Crystal, Symmetry, Theory, Computed band gap Eg [eV]
Al₃CuTi₄, P4/mmm, HSE06, 0.00